* amorphous SiO2 film surface with an areal OH density of 4.1/nm², tetrakis(dimethylamido)molybdenum adsorbed, 1.45 nm² cell: transition-state theory on ωB97M-V//r2SCAN+rVV10 (remark: not checked against measurements; one patch of a glass that a learned potential made; the slab has a lower form) Arrhenius activation energy for molecular desorption (250 °C) 1.22 eV, log10 of the rate constant for non-dissociative desorption in s⁻¹ at 150 °C 5.1, log10 of the rate constant for non-dissociative desorption in s⁻¹ at 250 °C 7.9, log10 of the rate constant for non-dissociative desorption in s⁻¹ at 350 °C 9.8, log10 of the rate constant for non-dissociative desorption in s⁻¹ at 450 °C 11.1
* amorphous WO3 with an OH density of 4.1 nm⁻², as a model of native W oxide, Hf(NO3)4 adsorbed, 1.46 nm² cell: transition-state theory on r2SCAN+rVV10 (remark: not checked against measurements; one patch of a glass that a learned potential made) Arrhenius activation energy for molecular desorption (250 °C) 1.38 eV, log10 of the desorption prefactor of the molecularly adsorbed species in s⁻¹ at 250 °C 19.6, log10 of the rate constant for non-dissociative desorption in s⁻¹ at 150 °C 3.2, log10 of the rate constant for non-dissociative desorption in s⁻¹ at 250 °C 6.4, log10 of the rate constant for non-dissociative desorption in s⁻¹ at 350 °C 8.5, log10 of the rate constant for non-dissociative desorption in s⁻¹ at 450 °C 10.0
* clean Cu(111), bis(ethylcyclopentadienyl)ruthenium adsorbed on a full inhibitor layer of acetic acid (bound by AcOH → C2H3O2* + ½ H2; 6.7 per nm²), less one molecule per cell,, 1.48 nm² cell: transition-state theory on optB88-vdW//r2SCAN+rVV10 (remark: not checked against measurements; with estimated vibrations) Arrhenius activation energy for molecular desorption (250 °C) 0.77 eV, log10 of the rate constant for non-dissociative desorption in s⁻¹ at 150 °C 9.0, log10 of the rate constant for non-dissociative desorption in s⁻¹ at 250 °C 10.8, log10 of the rate constant for non-dissociative desorption in s⁻¹ at 350 °C 12.0
* hydroxylated monoclinic ZrO2(-111) with 4.5 bridging OH nm⁻², methoxo(methyl)bis(methylcyclopentadienyl)hafnium adsorbed, 1.33 nm² cell: transition-state theory on rev-vdW-DF2//r2SCAN+rVV10 (remark: not checked against measurements; includes a rearrangement of the surface) Arrhenius activation energy for molecular desorption (250 °C) 1.09 eV, log10 of the rate constant for non-dissociative desorption in s⁻¹ at 150 °C 8.6, log10 of the rate constant for non-dissociative desorption in s⁻¹ at 250 °C 11.1, log10 of the rate constant for non-dissociative desorption in s⁻¹ at 350 °C 12.8
* amorphous HfO2 with 6.7 OH per nm², tricarbonyl(trimethylenemethane)ruthenium adsorbed on a full inhibitor layer of ethanol (bound by EtOH + OH* → C2H5O* + H2O; 5.9 per nm²), less one molecule per cell,, 1.19 nm² cell: transition-state theory on ωB97M-V//r2SCAN+rVV10 (remark: not checked against measurements; one patch of a glass that a learned potential made; with estimated vibrations) Arrhenius activation energy for molecular desorption (250 °C) 0.64 eV, log10 of the rate constant for non-dissociative desorption in s⁻¹ at 150 °C 9.9, log10 of the rate constant for non-dissociative desorption in s⁻¹ at 250 °C 11.4, log10 of the rate constant for non-dissociative desorption in s⁻¹ at 350 °C 12.4
* clean Mo(110), butanethiol adsorbed, 1.12 nm² cell: transition-state theory on r2SCAN+rVV10 Arrhenius activation energy for molecular desorption (250 °C) 1.98 eV, log10 of the desorption prefactor of the molecularly adsorbed species in s⁻¹ at 250 °C 18.1, log10 of the rate constant for non-dissociative desorption in s⁻¹ at 150 °C -5.5, log10 of the rate constant for non-dissociative desorption in s⁻¹ at 250 °C -0.9, log10 of the rate constant for non-dissociative desorption in s⁻¹ at 350 °C 2.1, log10 of the rate constant for non-dissociative desorption in s⁻¹ at 450 °C 4.3
* amorphous Al2O3 film surface with an areal OH density of 7.2/nm², Mo(CO)6 adsorbed on a full inhibitor layer of butylphosphonic acid (bound by BuPO3H2 + OH* → PC4H10O3* + H2O; 5.4 per nm²), 1.11 nm² cell: transition-state theory on HSE06-D3(BJ)//r2SCAN+rVV10 (remark: not checked against measurements; one patch of a glass that a learned potential made; the reference layer relaxed to a lower form; the slab has a lower form; with estimated vibrations) Arrhenius activation energy for molecular desorption (250 °C) 0.37 eV, log10 of the rate constant for non-dissociative desorption in s⁻¹ at 150 °C 11.9, log10 of the rate constant for non-dissociative desorption in s⁻¹ at 250 °C 12.8
* amorphous TiO2 film surface with an areal OH density of 4.1/nm², MoO2Cl2 adsorbed, 1.46 nm² cell: transition-state theory on ωB97M-V//r2SCAN+rVV10 (remark: not checked against measurements; one patch of a glass that a learned potential made) Arrhenius activation energy for molecular desorption (250 °C) 1.19 eV, log10 of the rate constant for non-dissociative desorption in s⁻¹ at 150 °C 4.2, log10 of the rate constant for non-dissociative desorption in s⁻¹ at 250 °C 7.0, log10 of the rate constant for non-dissociative desorption in s⁻¹ at 350 °C 8.8, log10 of the rate constant for non-dissociative desorption in s⁻¹ at 450 °C 10.1
* TiN(111) + 1 ML O (next-layer N sites) + 1/3 ML H (on O), Hf(NO3)4 adsorbed, 0.93 nm² cell: transition-state theory on rev-vdW-DF2//r2SCAN+rVV10 (remark: not checked against measurements; includes a rearrangement of the surface) Arrhenius activation energy for molecular desorption (250 °C) 1.46 eV, log10 of the rate constant for non-dissociative desorption in s⁻¹ at 150 °C 2.8, log10 of the rate constant for non-dissociative desorption in s⁻¹ at 250 °C 6.2, log10 of the rate constant for non-dissociative desorption in s⁻¹ at 350 °C 8.4, log10 of the rate constant for non-dissociative desorption in s⁻¹ at 450 °C 10.0
* bare W(110), Mo(C6H6)2 adsorbed on a full inhibitor layer of aniline (bound by aniline → C6H6N* + ½ H2; 2.0 per nm²), less one molecule per cell,, 1.48 nm² cell: transition-state theory on r2SCAN+rVV10 (remark: not checked against measurements; a structure isn't fully relaxed; with estimated vibrations) Arrhenius activation energy for molecular desorption (250 °C) 4.30 eV, log10 of the desorption prefactor of the molecularly adsorbed species in s⁻¹ at 250 °C 17.6, log10 of the rate constant for non-dissociative desorption in s⁻¹ at 150 °C -33.7, log10 of the rate constant for non-dissociative desorption in s⁻¹ at 250 °C -23.8, log10 of the rate constant for non-dissociative desorption in s⁻¹ at 350 °C -17.2
* bare cubic TaN(100), distorted, Mo(CO)6 adsorbed, 1.54 nm² cell: transition-state theory on r2SCAN+rVV10 (remark: not checked against measurements; a structure isn't fully relaxed; the ideal slab's distortion is peculiar to this cell) Arrhenius activation energy for molecular desorption (250 °C) 3.64 eV, log10 of the desorption prefactor of the molecularly adsorbed species in s⁻¹ at 250 °C 22.0, log10 of the rate constant for non-dissociative desorption in s⁻¹ at 150 °C -21.4, log10 of the rate constant for non-dissociative desorption in s⁻¹ at 250 °C -13.1, log10 of the rate constant for non-dissociative desorption in s⁻¹ at 350 °C -7.5, log10 of the rate constant for non-dissociative desorption in s⁻¹ at 450 °C -3.5
* Cu2O(100) with 5.6×10¹⁴ cm⁻² bridging OH (copper native oxide model), butanal adsorbed, 1.43 nm² cell: transition-state theory on rev-vdW-DF2//r2SCAN+rVV10 (remark: not checked against measurements) Arrhenius activation energy for molecular desorption (250 °C) 0.52 eV, log10 of the rate constant for non-dissociative desorption in s⁻¹ at 150 °C 10.6, log10 of the rate constant for non-dissociative desorption in s⁻¹ at 250 °C 11.8, log10 of the rate constant for non-dissociative desorption in s⁻¹ at 350 °C 12.6, log10 of the rate constant for non-dissociative desorption in s⁻¹ at 450 °C 13.1
* (OH + H)/Si(100)-(2×1) (1 OH and 1 H per dimer, all OH on the same side of the row), MoO2Cl2 adsorbed on a full inhibitor layer of (dimethylamino)trimethylsilane (bound by SiMe3(NMe2) + H* → SiC3H9* + C2H7N; 3.4 per nm²), less one molecule per cell,, 1.18 nm² cell: transition-state theory on optB88-vdW//r2SCAN+rVV10 (remark: not checked against measurements; with estimated vibrations) Arrhenius activation energy for molecular desorption (400 °C) 0.88 eV, log10 of the rate constant for non-dissociative desorption in s⁻¹ at 250 °C 9.6, log10 of the rate constant for non-dissociative desorption in s⁻¹ at 400 °C 11.5, log10 of the rate constant for non-dissociative desorption in s⁻¹ at 550 °C 12.7
* a-Si2N2O with NH2, OH and NH surface densities of 1.7, 3.4 and 3.4 nm⁻², tricarbonyl(trimethylenemethane)ruthenium adsorbed, 1.18 nm² cell: transition-state theory on HSE06-D3(BJ)//r2SCAN+rVV10 (remark: not checked against measurements; one patch of a glass that a learned potential made; the slab has a lower form) Arrhenius activation energy for molecular desorption (250 °C) 0.68 eV, log10 of the rate constant for non-dissociative desorption in s⁻¹ at 150 °C 9.1, log10 of the rate constant for non-dissociative desorption in s⁻¹ at 250 °C 10.7, log10 of the rate constant for non-dissociative desorption in s⁻¹ at 350 °C 11.7, log10 of the rate constant for non-dissociative desorption in s⁻¹ at 450 °C 12.4
* amorphous Si3N4 surface with 4.3 NH2 nm⁻² and 4.3 NH nm⁻², (cyclopentadienyl)tris(dimethylamido)hafnium adsorbed on a full inhibitor layer of pivalic acid (bound by tBuCOOH + NH2* → C5H9O2* + NH3; 3.4 per nm²), 1.16 nm² cell: transition-state theory on ωB97M-V//r2SCAN+rVV10 (remark: not checked against measurements; one patch of a glass that a learned potential made; the slab has a lower form; with estimated vibrations) Arrhenius activation energy for molecular desorption (250 °C) 0.76 eV, log10 of the rate constant for non-dissociative desorption in s⁻¹ at 150 °C 10.0, log10 of the rate constant for non-dissociative desorption in s⁻¹ at 250 °C 11.8, log10 of the rate constant for non-dissociative desorption in s⁻¹ at 350 °C 12.9
* bare Pt(111), HfCl4 adsorbed on a full inhibitor layer of 3-hexyne (bound by hexyne → C6H9* + ½ H2; 3.0 per nm²), less one molecule per cell,, 1.67 nm² cell: transition-state theory on r2SCAN+rVV10 (remark: not checked against measurements; with estimated vibrations) Arrhenius activation energy for molecular desorption (250 °C) 1.45 eV, log10 of the desorption prefactor of the molecularly adsorbed species in s⁻¹ at 250 °C 17.2, log10 of the rate constant for non-dissociative desorption in s⁻¹ at 150 °C -0.1, log10 of the rate constant for non-dissociative desorption in s⁻¹ at 250 °C 3.2, log10 of the rate constant for non-dissociative desorption in s⁻¹ at 350 °C 5.4